Calculated properties

Calculations on CaLa₃Ru in Pmmm, #47 with r²SCAN yield a Ca-site Vzz of -1.31 ×10²¹ V/m², an asymmetry parameter of the electric field gradient at Ca of 0.74, an abs(CQ) for Ca of 1.29 MHz, a highest pure quadrupole resonance frequency of calcium of 0.261 MHz, a Ru-site Vzz of -0.66 ×10²¹ V/m² and an asymmetry parameter of the electric field gradient at Ru of 0.78.